PBEsol gives K2YO6I in Fm-3m (remark: without LO-TO splitting) a top optical phonon of 778 cm-1.
HISS predicts that a (112̄0)-oriented surface of Mn₂AsSb in P6̄m2, No. 187 (7.5 Å film) has a net moment of 2.00 μB/atom.
PBEsol gives the point defect Hgᵢ× in Cs₂HgClBr₃ in Immm, No. 71 (35-atom cell, from the pure elements) a defect formation energy of 0.63 eV.
r²SCAN predicts that a (112̄0)-oriented surface of Y₂PdAs₂ in P6₃mc, No. 186 (6.4 Å film) has an ionization energy of 3.97 eV.